Calculated properties

At the ωB97X-D3(BJ) level, the transition state of the gas-phase silylation Rh(EtCp)(chd) + SiH4 → Rh(SiH3)(chd) + EtCpH (singlet path, step 2 of 2; EtCpH: 1-ethylcyclopentadiene, chd: 1,3-cyclohexadiene) shows an imaginary frequency magnitude of 807 1/cm, an internuclear distance R(Rh–H) of the additional bond between the two reactant fragments of 1.68 Å, a Mayer bond index of the additional Rh–H bond joining the two reactants of 0.45 and a Hirshfeld charge of the first reactant fragment of 0.15 e.

At the harmonic transition-state theory on r²SCAN+rVV10//rev-vdW-DF2 level, the reaction CO* → C* + O* on Si-terminated Mo5Si3(110) (remark: the same calculation in rev-vdW-DF2 missed its lab check on barriers; the surface itself rearranges; a much lower path may exist) shows a log10 k_f(200 °C) in s⁻¹ of -9.9, a log10 k_f(300 °C) in s⁻¹ of -6.1, a log10 k_f(400 °C) in s⁻¹ of -3.5, a log10(k_rev/s⁻¹) at 300 °C, per site at unit coverages of -7.6 and a log10 of the fraction of gas-phase collisions with the surface that lead to reaction at 300 °C of -7.3.

According to rev-vdW-DF2 on r²SCAN+rVV10 geometries, lone indium atom on a free-standing one-layer 1T-ZrS2 membrane with one missing S atom in the top face (remark: not checked against measurements; the saddle is unconfirmed) has an activation energy for passing through the sheet from above, starting from the landing site of 3.29 eV and an energy barrier for penetration through the sheet from below, measured from the landing site of 3.34 eV.

According to rev-vdW-DF2//r²SCAN+rVV10, hydridodimethylaluminium adsorbed on methylated amorphous SiO2 (a model of SiOCH), with 2.8 Si-CH3 and 1.4 OH per nm² (1.45 nm² cell) (remark: not checked against measurements; one patch of a glass that a learned potential made; the slab may have a lower form) has an adsorption energy for molecular (undissociated) adsorption, negative if favourable of -1.01 eV.

At the scalar-relativistic PBE0 level, an isolated F⁰–Tc⁰ atom pair (lowest electronic state found, relative to the separate atoms) (remark: not checked against measurements) shows an interaction energy at a separation of 1.1 Å of 25.63 eV, an interaction energy at a separation of 1.2 Å of 14.15 eV, an interaction energy at a separation of 1.3 Å of 6.975 eV, an interaction energy at a separation of 1.4 Å of 1.733 eV, an interaction energy at a separation of 1.5 Å of -1.401 eV and an interaction energy at a separation of 1.6 Å of -3.153 eV.

According to r²SCAN+rVV10, the reaction HfCl4 → HfCl3* + Cl* at a full inhibitor layer of hexafluoroacetylacetone (enol) (bound by Hhfac → C5HO2F6* + ½ H2; 2.0 per nm²), less one molecule per cell, on bare W(110) (1.48 nm² cell) has a reacting Hf···Cl separation at the transition state of 3.34 Å and a reacting Cl···W separation at the transition state of 2.40 Å.

At the HSE06 on r²SCAN geometries level, bulk SiGe (F-43m) in which 1.56% of the germanium sites are occupied by bismuth (impurity density 3.7×10²⁰ cm⁻³) (ordered alloy, periodic array of neutral dopants, at the undoped r2SCAN lattice, no spin-orbit coupling) (remark: this method missed its lab check) shows a Drude effective mass of the dopant-free host with as many conduction electrons, modelled with rigid bands of 0.326 m₀ and an unscreened Drude plasma frequency of the pure host with equivalent rigid-band electron doping of 1.25 eV.

At the LAK with a full core hole on r²SCAN geometries level, an O atom (neighbours Zn at 1.94 Å (which has 4 O), Zn at 1.96 Å (4 O), Zn at 1.97 Å (4 O), Zn at 2.05 Å (5 O)) in amorphous 1:1:4 indium-gallium-zinc oxide (defect-free, quenched sample 4, 1 eV broadening, energy scale calibrated to ZnO's measured peak) (remark: such values missed their lab check; a learned potential made the glass) shows an oxygen K-edge XAS onset (0.25 Mb cross-section threshold) of 531.81 eV, a center of mass of the O K-edge XAS spectrum between 528 and 548 eV of 538.71 eV, an energy position of peak 1 of 3 in the O K-edge X-ray absorption near-edge structure of 534.1 eV, an O K-edge XAS peak position (peak 2 of 3) of 539.0 eV and a position of the 3rd of 3 oxygen K-edge X-ray absorption peaks of 545.9 eV.